DFT results

Q: What does HSE06 hybrid DFT give for the neutral point defect Sc_Ga in SnGa2Sc5 in Fmmm (32-atom cell, from the pure elements) (remark: doubtful: it includes the strain energy of another functional's geometry)?
A: The defect formation energy is 3.39 eV.

Task: estimate the GGA-PBEsol result for a (100)-oriented surface of SnPd2Ti in I4/mmm (6.4 Å film).
Answer: computed band gap 0.00 eV

Task: estimate the PBEsol+DMFT result for the neutral point defect Se_Te in MnCuSeTe in Cm (32-atom cell).
Answer: largest lasting moment of a d shell in the paramagnet 4.339 μB and largest instantaneous moment of a d shell 4.399 μB

Q: What does PET-OMAD-S (machine-learned potential) give for AgYSr2Se4 in P2/m?
A: The energy of formation is -1.58 eV per atom.